Simulation summary

MoO₂(C₂H₄)F* fragmentation step giving MoO₂F* + C₂H₄* on an Mo(110) slab
functional: rev-vdW-DF2
Mo-C bond length in the transition state (breaking bond): 3.31 Å
rigid-slab imaginary frequency at the first-order saddle point, given as a positive number: 65 cm⁻¹
q_Bader(ads) at the TS: -2.29 e
ΔE_ZPE‡ for the forward reaction: -0.01 eV